Calculated properties

crystal, space group, functional, result, measured
CdCs2O2, No. 139, HSE06, calculated smallest valence-to-conduction band separation at the same k-point 3.12 eV; mass density 4.71 g/cm³; E_compound − E_competing phases 17 meV/atom, -
K2UTiO6, Fm-3m, "r2SCAN, of the electrons alone, at long wavelengths", refractive index (RI) 2.369; refractive index anisotropy (Δn) 0.000, -
thorium monoselenide (ThSe), No. 63, r²SCAN, mass density 10.19 g/cm³; atomisation energy per atom 5.79 eV atom⁻¹; density of states at the Fermi level 0.614 per eV per atom, "ThSe (NaCl type, Fm-3m): density = 10.18 g/cm³ (X-ray density, X-ray diffraction)"
caesium tin iodide (CsSnI3), No. 127, r²SCAN, mass density 4.42 g/cm³; E_compound − E_competing phases 9 meV/atom; atomisation energy per atom 2.60 eV atom⁻¹, -
TcMgB4, No. 71, r²SCAN, mass density 5.29 g/cm³; atomisation energy per atom 5.72 eV atom⁻¹; density of states at the Fermi level 0.24 per eV per atom, -
TaMg2N3, No. 12, r²SCAN, calculated Kane energy EP of the lowest direct interband transition 0.00 eV, -
AlLiCs2Cl6, No. 225, r2SCAN+rVV10, mass density 3.41 g/cm³; E_compound − E_competing phases 29 meV/atom; atomisation energy per atom 3.65 eV atom⁻¹, -
AgIF4, No. 140, r2SCAN+D4, calculated VBM–CBM gap 2.06 eV, -
ordered Ba0.5Sr0.5O, No. 166, "a calculation of effective masses (r2SCAN on HSE06's structure, without spin-orbit coupling)", lowest hole effective mass in any crystal direction 0.88 m₀; highest hole effective mass in any crystal direction 2.16 m₀; splitting between the top two valence bands at the VBM 0.35 eV; smallest splitting between the lowest and next conduction bands near the conduction band minimum 0.88 eV; minimum splitting between the top two valence bands near the VBM 0.10 eV; abs(Ec↑ − Ec↓) 0.00 eV, -
Ag2CaSr2O5, No. 71, r2SCAN+rVV10, mass density 5.85 g/cm³; E_compound − E_competing phases 67 meV/atom; atomisation energy per atom 4.63 eV atom⁻¹; density of states at the Fermi level 0.23 per eV per atom, -
ThCuLiI6, No. 143, r²SCAN, me* 2.24 m₀, -
Zr3In2Pb3C2, R-3m, "r2SCAN, for the best-conducting or the mean polarisation", lowest plasmon energy (best-conducting or mean polarization) 13.62 eV, -